crystal, system, functional, remark, vacancy exchange barrier with a neighboring Ti vacancy [eV]
substitutional Cu on the Ti site in amorphous TiB2, mean over sites, RPBE on r²SCAN geometries, not checked against measurements; a learned potential made the glass; sites were chosen for an easy hop of the host's atom, 0.47
substitutional Si on the Ti site in amorphous TiSi, mean over sites, RPBE on r²SCAN geometries, not checked against measurements; a learned potential made the glass; sites were chosen for an easy hop of the host's atom, 0.42